DFT results

AsPN₂F₄ (Cm) / HSE06+D3 / mean distance from P to its 4 nearest neighbours: 1.550 Å / mean distance from As to its 4 nearest neighbours: 1.697 Å
InGa2Al3Sb4P2 (P1) / r²SCAN / mean distance from P to its 4 nearest neighbours: 2.437 Å
Al2In4N4SbP (Cm) / r²SCAN / mean distance from P to its 4 nearest neighbours: 2.468 Å / mean distance from Sb to its 4 nearest neighbours: 2.637 Å
Al₆N₄AsP (Cm) / r²SCAN / mean distance from P to its 4 nearest neighbours: 2.352 Å / mean distance from As to its 4 nearest neighbours: 2.419 Å
AlIn₅P₄Sb₂ (Pm) / r²SCAN / mean distance from P to its 4 nearest neighbours: 2.578 Å
Ru₄Cs₂AsP₃ (Amm2) / r²SCAN / mean distance from P to its 4 nearest neighbours: 2.293 Å
AlGa₃P₃As (Pm) / r²SCAN / mean distance from P to its 4 nearest neighbours: 2.370 Å
Al8Sb3P5 (C2) / HSE06 / mean distance from P to its 4 nearest neighbours: 2.415 Å / mean distance from Sb to its 4 nearest neighbours: 2.602 Å